Simulation summary

LAK on r2SCAN geometries run on amorphous In-Ga-Zn oxide (In:Ga:Zn = 1:4:1), O vacancy (charge +1; the missing O was bonded to 3 In and 1 Ga; nearest metals Ga at 1.9 Å, In at 2.3 Å, In at 2.6 Å, In at 2.6 Å and Ga at 3.2 Å) (remark: not checked against measurements; a learned potential made the glass; this form is never the stable one in HSE06) finished: overall ESR hyperfine broadening from In, Ga and H nuclei (standard deviation σ) = 90.6 mT, square root of the second central moment of the full EPR spectrum due to In, Ga and H hyperfine interactions without the nucleus contributing most = 62.9 mT, spin-density participation ratio normalised to a cell of about 170 atoms = 0.059
HSE06 on r2SCAN geometries run on non-crystalline InGaZnO4 formed by cooling at 270 kelvin per picosecond, O vacancy (charge +1; the missing O was bonded to 2 In and 1 Ga; nearest metals Ga at 1.8 Å, In at 2.0 Å, In at 2.5 Å, Ga at 3.5 Å and In at 3.5 Å) (remark: not checked against measurements; a learned potential made the glass; this form is never the stable one in HSE06) finished: overall ESR hyperfine broadening from In, Ga and H nuclei (standard deviation σ) = 98.1 mT, square root of the second central moment of the full EPR spectrum due to In, Ga and H hyperfine interactions without the nucleus contributing most = 44.1 mT, spin-density participation ratio normalised to a cell of about 170 atoms = 0.031
r²SCAN run on amorphous 4:1:1 indium-gallium-zinc oxide, O vacancy holding one H (charge 0; as H on metal; the missing O was bonded to 2 In, 1 Ga and 1 Zn; nearest metals Zn at 2.0 Å, In at 2.3 Å, In at 2.3 Å, Ga at 2.3 Å and Ga at 3.3 Å) (remark: not checked against measurements; a learned potential made the glass; it may ionize in a larger cell; this form is never the stable one in HSE06) finished: overall ESR hyperfine broadening from In, Ga and H nuclei (standard deviation σ) = 114.6 mT, square root of the second central moment of the full EPR spectrum due to In, Ga and H hyperfine interactions without the nucleus contributing most = 47.5 mT, spin-density participation ratio normalised to a cell of about 170 atoms = 0.071
HSE06 on r2SCAN geometries run on amorphous In-Ga-Zn oxide (In:Ga:Zn = 1:1:2), O vacancy (charge +1; the missing O was bonded to 2 Ga and 1 Zn; nearest metals Ga at 1.5 Å, Ga at 1.8 Å, Zn at 2.0 Å, In at 3.2 Å and Zn at 3.2 Å) (remark: not checked against measurements; a learned potential made the glass; the structure isn't a minimum in HSE06; this form is never the stable one in HSE06) finished: overall ESR hyperfine broadening from In, Ga and H nuclei (standard deviation σ) = 50.6 mT, square root of the second central moment of the full EPR spectrum due to In, Ga and H hyperfine interactions without the nucleus contributing most = 17.2 mT, spin-density participation ratio normalised to a cell of about 160 atoms = 0.050